Simulation summary

Calculations on Fe7Ga3 (space group C2/m, No. 12) with r2SCAN meta-GGA yield a G-modulus of 50 GPa and a modulus of elasticity in tension of 135 GPa.
Calculations on CaMgSi (space group Pnma, No. 62) with r2SCAN meta-GGA yield a G-modulus of 44 GPa and a modulus of elasticity in tension of 104 GPa.
With r2SCAN meta-GGA, we obtain for AgGaHo (space group C2/m, No. 12) a G-modulus of 43 GPa and a modulus of elasticity in tension of 112 GPa.
With r2SCAN meta-GGA, we obtain for Au2Si2Tb (space group I4/mmm, No. 139) a G-modulus of 51 GPa and a modulus of elasticity in tension of 135 GPa.
With r2SCAN meta-GGA, we obtain for BCa3O3Sb (space group P6_3/mmc, No. 194) a G-modulus of 46 GPa and a modulus of elasticity in tension of 112 GPa.
Calculations on cubic perovskite NiO3Sr with r2SCAN meta-GGA yield a G-modulus of 71 GPa and a modulus of elasticity in tension of 186 GPa.
Calculations on CaCuSn (space group Imm2, No. 44) with r2SCAN meta-GGA yield a G-modulus of 38 GPa and a modulus of elasticity in tension of 94 GPa.
With DFT (PBEsol), we obtain for LaRu2Si2 (space group I4/mmm, No. 139) a G-modulus of 78 GPa and a modulus of elasticity in tension of 197 GPa.
Calculations on BCa2FN2 (space group Pnma, No. 62) with r2SCAN meta-GGA yield a G-modulus of 31 GPa and a modulus of elasticity in tension of 84 GPa.
Calculations on Sc2Te (space group Pnma, No. 62) with r²SCAN+rVV10 yield a G-modulus of 44 GPa and a modulus of elasticity in tension of 110 GPa.
Calculations on Ni5BeB2 (space group I4/mcm) with r2SCAN meta-GGA yield a G-modulus of 82 GPa and a modulus of elasticity in tension of 221 GPa.
With r2SCAN meta-GGA, we obtain for Co4Fe3Ga (space group P-4m2, No. 115) a G-modulus of 87 GPa and a modulus of elasticity in tension of 225 GPa.
Calculations on Sc2Sn5 (space group Pmmn, No. 59) with DFT (PBEsol) yield a G-modulus of 39 GPa and a modulus of elasticity in tension of 99 GPa.
With r²SCAN+U, we obtain for CuO2Sr (space group Cmcm, No. 63) a G-modulus of 48 GPa and a modulus of elasticity in tension of 125 GPa.
Calculations on Ba3SrMg2Si4O14 (space group Cm) with r2SCAN meta-GGA yield a G-modulus of 45 GPa and a modulus of elasticity in tension of 115 GPa.
With r2SCAN meta-GGA, we obtain for NbTcBe4 (space group P63mc) a G-modulus of 151 GPa and a modulus of elasticity in tension of 361 GPa.
Calculations on Tb7NiI12 (space group R-3) with r2SCAN meta-GGA yield a G-modulus of 14 GPa and a modulus of elasticity in tension of 33 GPa.
Calculations on GeSe4Zn2 (space group I-42m, No. 121) with r2SCAN meta-GGA yield a G-modulus of 24 GPa and a modulus of elasticity in tension of 60 GPa.
Calculations on BBiO3 (space group P2_1/c, No. 14) with r2SCAN meta-GGA yield a G-modulus of 33 GPa and a modulus of elasticity in tension of 85 GPa.
Calculations on Gd2I2Sn (space group P-3m1, No. 164) with r²SCAN+rVV10 yield a G-modulus of 13 GPa and a modulus of elasticity in tension of 33 GPa.
With r2SCAN meta-GGA, we obtain for Co3Sc2Si5 (space group C2/c, No. 15) a G-modulus of 90 GPa and a modulus of elasticity in tension of 229 GPa.
Calculations on Mn5Co3 (space group Cmmm) with r²SCAN+rVV10 yield a G-modulus of 104 GPa and a modulus of elasticity in tension of 253 GPa.
Calculations on ordered Cd0.8Zn0.2S (space group R3m, No. 160) with r2SCAN meta-GGA yield a G-modulus of 19 GPa and a modulus of elasticity in tension of 51 GPa.
With r2SCAN meta-GGA, we obtain for AlSe3Si (space group R-3, No. 148) a G-modulus of 18 GPa and a modulus of elasticity in tension of 44 GPa.